Simulation summary

[r²SCAN] tetragonal Na3Ir4Si4 (#139): computed band gap = 0.00 eV
[r²SCAN] rhombohedral Sc6HfB8N2Cl (#160): volume = 11.1 Å³ per atom
[r²SCAN] SrRh3O6 (C2/m): energy of formation = -1.42 eV per atom
[HSE] Rb3As2Cl9 (P-3m1): computed least direct gap = 3.06 eV